DFT results

CoMoY2Si2C (space group No. 8) by r2SCAN -> shortest Co–C distance 1.82 angstrom, shortest Mo–C distance 1.92 angstrom, shortest Co–Si distance 2.32 angstrom, shortest Y–C distance 2.58 angstrom
beta-oxalic acid (C2H2O4) by r2SCAN+rVV10 -> shortest H–O distance 1.01 angstrom, shortest C–O distance 1.22 angstrom
TiVFeRu (space group P4mm) by r2SCAN -> shortest V–Fe distance 2.53 angstrom, shortest V–Ru distance 2.59 angstrom, shortest Ti–Fe distance 2.60 angstrom
zirconium niobium silicide (ZrNbSi) (space group No. 62) by r2SCAN -> shortest Nb–Si distance 2.61 angstrom, shortest Zr–Si distance 2.78 angstrom
NpB3F12 (space group No. 176) by r2SCAN+U -> shortest B–F distance 1.33 angstrom, shortest Np–F distance 2.45 angstrom
intermetallic Sc3Pt2Au (space group No. 123) by r2SCAN -> shortest Sc–Pt distance 2.84 angstrom, shortest Sc–Au distance 2.93 angstrom
barium bismuth fluoride (BaBiF5) (space group No. 57) by r2SCAN -> shortest Bi–F distance 2.09 angstrom, shortest Ba–F distance 2.64 angstrom
barium platinum hafnium oxide (Ba2PtHfO6) (space group No. 225) by r2SCAN -> shortest Pt–O distance 2.03 angstrom, shortest Hf–O distance 2.07 angstrom, shortest Ba–O distance 2.89 angstrom
hafnium titanium silver carbide (Hf2TiAgC) (space group No. 123) by r2SCAN -> shortest Ti–C distance 2.11 angstrom, shortest Hf–C distance 2.23 angstrom, shortest Hf–Ag distance 3.07 angstrom
ScTaRu2 (space group P4/mmm) by r2SCAN -> shortest Sc–Ru distance 2.74 angstrom, shortest Ta–Ru distance 2.74 angstrom
SrAuGe (space group P63/mmc) by r2SCAN -> shortest Au–Ge distance 2.54 angstrom, shortest Sr–Au distance 3.41 angstrom
intermetallic SrAl12 (space group No. 139) by r2SCAN -> minimum Al–Al interatomic distance 2.69 angstrom, shortest Sr–Al distance 3.33 angstrom